Computed values

fluorite-type SiO2 [Fm-3m] by PET-MAD-S 1.6 (machine-learned potential) → ΔE relative to C2/c 1333 meV atom⁻¹